| compound | space group | method | remark | result |
|---|---|---|---|---|
| Ca₃Au₉Sn₂ | C2/m | GGA-PBEsol | doubtful: it relaxed to a cell whose proportions differ from the given one's by over 8% | lowest optical phonon at the zone centre (negative if imaginary) 22.87 cm⁻¹ |
| TaRh | P2/m | GGA-PBEsol | - | lowest optical phonon at the zone centre (negative if imaginary) 55.66 cm⁻¹ |
| HfWO₄ | Cmmm | SevenNet-0 (machine-learned potential) | doubtful: it relaxed to a cell whose proportions differ from the given one's by over 8% | lowest optical phonon at the zone centre (negative if imaginary) 66.56 cm⁻¹ |
| Pt₄NiCu₅ | C2/m | SevenNet-l3i5 (machine-learned potential) | - | lowest optical phonon at the zone centre (negative if imaginary) 58.61 cm⁻¹ |
| MgAcReO₆ | P312 | GGA-PBEsol | - | lowest optical phonon at the zone centre (negative if imaginary) 72.15 cm⁻¹; mean electronic relative permittivity 4.934; long-wavelength refractive index (mean over directions) 2.221 |
| Nb₈Rh | I4/mmm | GGA-PBEsol | - | lowest optical phonon at the zone centre (negative if imaginary) 120.2 cm⁻¹ |
| BaPt₃As | Cmcm | MACE-MPA-0 (machine-learned potential) | - | lowest optical phonon at the zone centre (negative if imaginary) 45.92 cm⁻¹ |
| Tl₄ZrTe₄ | C2/m | MACE-MPA-0 (machine-learned potential) | doubtful: it relaxed to a cell whose proportions differ from the given one's by over 8% | lowest optical phonon at the zone centre (negative if imaginary) 20.55 cm⁻¹ |
| Zr₃ZnIn₂ | P4/mmm | GGA-PBEsol | - | lowest optical phonon at the zone centre (negative if imaginary) 75.39 cm⁻¹ |
| TiIrCuAl | F-43m | GGA-PBEsol | - | lowest optical phonon at the zone centre (negative if imaginary) 108.9 cm⁻¹ |
| Mg₄RhPd₂Au | R3̄m | GGA-PBEsol | - | lowest optical phonon at the zone centre (negative if imaginary) 78.36 cm⁻¹ |
| CoCu3Al5 | I-4m2 | GGA-PBEsol | - | lowest optical phonon at the zone centre (negative if imaginary) 84.77 cm⁻¹ |
| Mn₂FeNi | I4̄m2 | MEAM (force field) | - | lowest optical phonon at the zone centre (negative if imaginary) 163.4 cm⁻¹ |
| Ba₃Pd₂Ge₄ | C2/m | MACE-MPA-0 (machine-learned potential) | - | lowest optical phonon at the zone centre (negative if imaginary) 44.74 cm⁻¹ |
| RuCo₄Si₅ | P4/mmm | r²SCAN | - | lowest optical phonon at the zone centre (negative if imaginary) 81.16 cm⁻¹ |
| Ga2SnBi2 | I4/mmm | GGA-PBEsol | - | lowest optical phonon at the zone centre (negative if imaginary) 45.05 cm⁻¹ |
| ScFeCo₂Sb₂ | Pmn2₁ | r²SCAN | - | lowest optical phonon at the zone centre (negative if imaginary) 90.61 cm⁻¹ |
| CaCuBi | P4/nmm | r²SCAN | - | lowest optical phonon at the zone centre (negative if imaginary) 21.58 cm⁻¹ |
| SrCoNiP2 | I-4m2 | MACE-MPA-0 (machine-learned potential) | - | lowest optical phonon at the zone centre (negative if imaginary) 104.8 cm⁻¹ |
| Cs₂CaCd₂S₄ | C2/m | PET-OMAD-S (machine-learned potential) | - | lowest optical phonon at the zone centre (negative if imaginary) 41.86 cm⁻¹ |
| BaIn₂Ir₄Sn₄ | I4̄2m | GGA-PBEsol | - | lowest optical phonon at the zone centre (negative if imaginary) 59.29 cm⁻¹ |
| In₂Al₃P₄Sb | Cm | PET-OMat-S (machine-learned potential) | - | lowest optical phonon at the zone centre (negative if imaginary) 56.42 cm⁻¹ |
| Pd₆AuIn₈ | R3̄ | GGA-PBEsol | - | lowest optical phonon at the zone centre (negative if imaginary) 28.99 cm⁻¹ |
| La2C2O | C2/c | SevenNet-l3i5 (machine-learned potential) | - | lowest optical phonon at the zone centre (negative if imaginary) 77.32 cm⁻¹ |
| IrRhZnSn | F4̄3m | MACE-MPA-0 (machine-learned potential) | - | lowest optical phonon at the zone centre (negative if imaginary) 137.7 cm⁻¹ |
| YScPd₂ | Fm3̄m | SevenNet-l3i5 (machine-learned potential) | - | lowest optical phonon at the zone centre (negative if imaginary) 12.62 cm⁻¹ |
| HfTi₂Se | Cmcm | GGA-PBEsol | - | lowest optical phonon at the zone centre (negative if imaginary) 80.07 cm⁻¹ |
| FePd₂Ni₅ | I4/mmm | MACE-MPA-0 (machine-learned potential) | - | lowest optical phonon at the zone centre (negative if imaginary) 119.9 cm⁻¹ |
| Hf3TaNb2C6 | C2/m | GGA-PBEsol | - | lowest optical phonon at the zone centre (negative if imaginary) 135.9 cm⁻¹ |
| Ti₇Mn₂ | C2/m | SevenNet-0 (machine-learned potential) | - | lowest optical phonon at the zone centre (negative if imaginary) 64.96 cm⁻¹ |
| PtSnS | Pca2₁ | GGA-PBEsol | - | lowest optical phonon at the zone centre (negative if imaginary) 86.10 cm⁻¹ |
| Ag₄CuIn | Amm2 | PET-MAD-S 1.6 (machine-learned potential) | - | lowest optical phonon at the zone centre (negative if imaginary) 51.60 cm⁻¹ |